HfCr2AlC2 in P63/mmc, no. 194 by PBEsol => elastic stiffness constant C13 109.3 GPa, elastic stiffness constant C33 321.3 GPa, elastic stiffness constant C44 119.0 GPa, highest spin moment of any atom 0.980 Bohr magnetons, Poisson's ratio (Hill) 0.224, v_L (polycrystal) 6.412 km s⁻¹
Cr7Pb in I4/mmm, no. 139 by r2SCAN (remark: doubtful: it relaxed to a cell whose proportions differ from the given one's by over 8%) => elastic stiffness constant C13 56.50 GPa, elastic stiffness constant C33 134.2 GPa, elastic stiffness constant C44 64.12 GPa, highest spin moment of any atom 4.112 Bohr magnetons, Poisson's ratio (Hill) 0.214, v_L (polycrystal) 4.824 km s⁻¹
ordered MoSe1.5Te0.5 in R3m, no. 160 by r2SCAN+rVV10 => elastic stiffness constant C13 13.97 GPa, elastic stiffness constant C33 42.87 GPa, elastic stiffness constant C44 15.38 GPa, Poisson's ratio (Hill) 0.221
Nb3Co2Al3 in P-62m, no. 189 by PBEsol => elastic stiffness constant C13 134.7 GPa, elastic stiffness constant C33 225.3 GPa, elastic stiffness constant C44 94.89 GPa, highest spin moment of any atom 0.612 Bohr magnetons, Poisson's ratio (Hill) 0.302, v_L (polycrystal) 6.420 km s⁻¹